Computed values

With r²SCAN, we obtain for Hf impurity in niobium nitride (Nb4N3) (I4/mmm) (rich limits from the elemental reference phases or the onset of spontaneous vacancy formation, neglecting secondary compound phases) (remark: this method missed its lab check) an equilibrium activation energy for diffusion by the Nb vacancy mechanism, relative to its most stable site (Nb-rich limit) of 5.59 eV and an activation energy for Nb-vacancy-mediated diffusion at equilibrium under N-rich conditions, referenced to the most stable site of 3.96 eV.

With r2SCAN+rVV10 on rescaled r2SCAN geometries, we obtain for a sulfur interstitial (S_i) in Pt (Fm-3m) (P_S2 = 1 bar, solid solution only, compounds not considered) (remark: not checked against measurements; run without spin, though r2SCAN would give the crystal moments; the small cell strains the interstitial, raising its energy) a log₁₀ solubility of S (S/host atomic ratio) at 100 °C of -30.1, a log₁₀ solubility of S (S/host atomic ratio) at 400 °C of -18.9 and a log₁₀ solubility of S (S/host atomic ratio) at 800 °C of -13.7.

Calculations on the boron-beryllium pair (BAl–BeAl) in wurtzite AlN (P63mc) (charge 0, spin 1/2, about C1 symmetry, nucleus: B with 4 N at 1.60 to 1.67 Å, part of the defect, 1.6 Å from the atom with the most spin) with PBEsol on HSE06 geometries yield an isotropic hyperfine parameter a for ¹¹B of -17.3 MHz, an axial part b of the boron-11 hyperfine tensor (where A∥ = a + 2b) of 2.04 MHz, a C_Q(¹¹B) of 0.35 MHz and a net spin within the atom's Voronoi cell of -0.006 electrons.

With harmonic transition-state theory on optB88-vdW//rev-vdW-DF2, we obtain for the dissociation of adsorbed IrCl(CO)3 into adsorbed Ir(CO)3 and Cl on C2H5-precovered Al/Ir-terminated IrAl(110) (3.9 C2H5/nm²) (cell cross-section 1.02 nm^2) (remark: the same calculation in rev-vdW-DF2 missed its lab check on clean surfaces' barriers; the saddle has no imaginary mode on a rigid slab; any barrier to entering the layer is left out; may be too fast, as any rise to the separated fragments isn't counted) a log10(s_r) at 300 °C, with s_r the reactive sticking coefficient without blocking by the layer of 0.0.

Calculations on SiH3N(CH3)2 adsorbed on Si-terminated MnP-type RhSi(011) (axes b < a < c) precovered with 3.8 N(CH3)2 per nm² (1.58 nm² cell) with r2SCAN+rVV10//rev-vdW-DF2 (remark: the same calculation in rev-vdW-DF2 missed its lab check on clean surfaces; an adsorbed state may be short-lived; it may split as it lands; it binds differently on the clean surface) yield a change in E_ads with respect to the pristine surface (positive = less strongly bound) of 1.57 eV.

With r²SCAN, we obtain for Mg_i in amorphous WO3 (charge q = +2, E_F − E_VBM = E_g/2, mean of the per-cell minimum-energy sites) (remark: not checked against measurements; a learned potential made the glass) a dissolution energy relative to bulk Mg of -6.88 eV and a formation energy with μ_Mg set to the energy of an isolated Mg atom of -8.59 eV.

With HSE06 ΔSCF, we obtain for an Al atom (bonded to 3 N at 1.85 to 1.88 Å; 2.0 Å from the defect's centre; 3.4 Å into the Al0.25Ga0.75N from the interface at the Ga face (0001) of Al0.25Ga0.75N) at an N vacancy (charge +1; 4.0 Å into the Al0.25Ga0.75N from the interface at the Ga face (0001) of Al0.25Ga0.75N) in a stack of Al2O3 on Al0.25Ga0.75N(0001) (remark: atoms' shifts narrowly missed their lab check; one small model of the interface; the glass has partly ordered; the frozen core made Al's shifts 12% off in test molecules) an Al 2p BE shift vs. the same atom without the defect of 0.76 eV.

With HISS, we obtain for an oxygen divacancy (VO–VO) in monoclinic HfO2 (P21/c) (O sites: CN = 4 to Hf, d_avg = 2.20 Å, and CN = 3 to Hf, d_avg = 2.08 Å, M = 1 μB (q = +1), 0 μB (q = 0)) (remark: this method missed its lab check) a (0/+) charge transition level above the VBM of 4.81 eV and a donor ionization energy (0/+) of 1.77 eV.

With LAK with a full core hole on r2SCAN geometries, we obtain for an O atom (neighbours Ga at 1.81 Å (which has 4 O), Ga at 1.85 Å (4 O), Zn at 1.96 Å (4 O)) in amorphous In-Ga-Zn oxide (In:Ga:Zn = 3:2:1) (defect-free, quenched sample 7, 1 eV broadening, energy scale calibrated to ZnO's measured peak) (remark: such values missed their lab check; a learned potential made the glass) an O K-edge XANES onset energy at σ = 0.25 Mb of 532.63 eV, an O K-edge XAS centroid (528–548 eV) of 538.83 eV, a X-ray absorption peak energy E_p (O K edge, 1st of 2 peaks) of 536.5 eV and a position of the 2nd of 2 oxygen K-edge absorption peaks of 544.5 eV.

Calculations on a wurtzite Al0.67Sc0.33N(0001) thin-film capacitor with its top and bottom Mo(110) electrodes shorted together (8 cation planes thick, ordered alloy with zigzag chains of the rarer cation, bcc Mo strained to fit the film, single domain, with Si in place of all the outermost cations at its top interface, polarized toward the top interface) with HSE06 band edges on the r2SCAN+rVV10 line-up (remark: this method missed its lab check) yield a Φ_n (P pointing away from the interface) of 1.37 eV, an n-type Schottky barrier with polarisation pointing towards the interface of 2.39 eV, a φ_Bp at the interface where P points from the electrode into the film of 2.92 eV and a hole Schottky barrier height with polarization pointing toward the interface of 1.90 eV.

With PBEsol, we obtain for Al0.75Sc0.25N:Zr with compensating cation vacancies, layered hexagonal with the layers fixed flat, cation-site fractions 6.25% Zr and 2.08% vacant (pinned to the wurtzite polymorph's (0001) surface mesh, biaxial in-plane strain of +2%, cation disorder from a single Al32Sc12Zr3N48 SQS) (remark: not checked against measurements) a relative energy with respect to the wurtzite film of 67.4 meV per formula unit.

Calculations on the reaction O-H* + SiH3(NiPr2) → O-SiH3* + HNiPr2 (first ligand exchange) on Si(111), with one OH on each top Si atom (slab area 1.15 nm² per cell) with HSE06-D3(BJ)//r2SCAN+rVV10 with a ωB97M-V cluster correction (remark: not checked against measurements) yield an energy change on reactant adsorption (adsorbed minus separated) of -0.58 eV, a reaction energy after byproduct desorption, relative to the separated reactants of -0.81 eV, a relative energy of the adsorbed product state before desorption (separated reactants = 0) of -1.15 eV and a gaseous product desorption energy of 0.34 eV.